First-principles data

Sc₂RuSn (110) (space group P4/mmm), slab thickness = 4.5 Å; r2SCAN; computed band gap 0.00 eV
La3BiIn4O12 (space group Pm); r2SCAN; orientationally averaged effective hole mass (harmonic average) 2.844 mₑ; formation energy referenced to the Pnma phases of LaInO₃ and BiInO₃ 2.291 meV/atom
MgPtAgGa (space group F4̄3m), In substituting for Mg, 1/8 substitution; HISS; DOS within ~0.4 eV of EF 0.263 states/eV per atom
Ga3Al2P3Sb2 (space group Cm), neutral Cu interstitial, 30-atom cell, from the pure elements; LDA (remark: doubtful: it includes the strain energy of another functional's geometry); formation enthalpy 1.61 eV
Ca₄MgTe₅ (space group R3̄m), neutral vacant Ca site (site 2 of 2), 30-atom supercell; r2SCAN; mean radial shift ⟨Δr⟩ of the defect's first neighbours (negative if inward) 0.027 Å; largest atomic shift in the host crystal 0.105 Å
CaYAuGe (space group F4̄3m); r²SCAN+SOC; DOS within ~0.4 eV of EF 0.296 states/eV per atom
IrNi2Ge2Si (space group P4mm); r2SCAN; DOS within ~0.4 eV of EF 0.512 states/eV per atom; Hill-averaged shear modulus GH 53.52 GPa; Hill Young's modulus EH 145.4 GPa; elastic tensor component C11 219.8 GPa; elastic tensor component C12 133.6 GPa; elastic tensor component C13 142.1 GPa
Na2ScSbSe3S (space group Pm); HSE06 (remark: doubtful: it includes the strain energy of another functional's geometry); formation energy referenced to the P2/m phases of Na₂ScSbSe₄ and Na₂ScSbS₄ 3.176 meV/atom
Ca₃YNi₈ (space group Cm), neutral vacant Ca site (next to 3 Ca, 12 Ni and 1 Y), 36-site supercell, all Δμ = 0 relative to the elemental phases; PBEsol; formation enthalpy 1.08 eV
NaLiMn₂Cl₆ (space group R3); HSE06; total magnetic moment per atom 1.00 μ_B/atom
Pt₄Pd₃Sb (space group I4/mmm); PET-OMat-S (machine-learned potential); E_form -0.16 eV atom⁻¹
CaMgY₂Au₄ (space group R3̄m); M06-SX; DOS within ~0.4 eV of EF 0.405 states/eV per atom
MgHgS₂ (100) (space group Pna2₁), slab thickness = 10.6 Å; r2SCAN; electron affinity (EA) 4.23 eV
Ge₇SbSSe₆Te (space group P1), pair in the middle configuration; optB88-vdW (remark: doubtful: it includes the strain energy of another functional's geometry); E_int of the pair (< 0 for attraction) -0.175 eV
NbVW₂O₁₀ (space group C2); PBEsol; total magnetic moment per atom 0.14 μ_B/atom
Sr₃Pd₇Al₂ (space group R3̄m); r²SCAN+SOC; cell volume per atom 19.5 Å3/atom
Mg₃ZnO₄ (space group C2/m), neutral Zn-on-Mg antisite (site 2 of 3), 32-site supercell, all Δμ = 0 relative to the elemental phases; r2SCAN; formation enthalpy 2.67 eV
D019 Ti3In (space group P63/mmc), Ga substituting for In, 1 in 6; HSE06; energy of substitution -0.65 eV
ScCuSeS (space group Cm); MACE-MPA-0 (machine-learned potential); E_form -1.20 eV atom⁻¹
ZrTi₂MoN₂ (space group P2/m), neutral Ti-on-Mo antisite, 24-atom supercell; r²SCAN+SOC; DOS within ~0.4 eV of EF 0.491 states/eV per atom
LaCuIn (space group P31m), Pb substituting for In, 1/9 substitution; PET-OMAD-S (machine-learned potential); energy of substitution -0.04 eV
Ti₃TaW₄ (010) (space group Cmm2), slab thickness = 9.0 Å; PET-OMAD-S (machine-learned potential); surface energy σ 2.62 J/m2
Ti₃MoAl₂ (space group P3̄m1), neutral vacant Al site, 54-atom supercell; HSE06; DOS within ~0.4 eV of EF 0.387 states/eV per atom
stannite Cu₂HgSiTe₄, Nb substituting for Cu, 1/8 substitution; r2SCAN; lattice parameter along the a axis 6.226 Å; c 11.86 Å; average distance from the dopant site to its 4 nearest neighbors 2.697 Å; ΔV/V (per-atom volumes) 2.557 %